When CrMn2Ru [P4/mmm] is calculated with r2SCAN meta-GGA, the formation energy is -0.17 eV per atom.
When C8H5FeNO2S [P21/m] is calculated with HSE06 hybrid DFT, the calculated Eg is 4.08 eV.
We ran r2SCAN with spin–orbit coupling on LiAc(SO4)2 [P-3m1] and found that its spin-splitting energy ΔE (VB) is 0.00 meV, its valence-band linear Rashba/Dresselhaus spin-splitting coefficient is 0.00 eV Å, its SOC-induced conduction-band spin splitting is 0.00 meV and its coefficient α of the linear-in-k spin splitting in the conduction band is 0.00 eV Å.
We ran r2SCAN+U on CrPaZrO6 [P-31c] and found that its main component Vzz of the EFG tensor at Cr is 0.82 ×10²¹ V/m², its EFG asymmetry (Cr) is 0.00, its magnitude of the Cr quadrupole coupling constant is 2.99 MHz, its highest zero-field quadrupole resonance frequency of the Cr nuclei is 1.49 MHz, its main component Vzz of the EFG tensor at Zr is 8.63 ×10²¹ V/m² and its EFG asymmetry (Zr) is 0.00.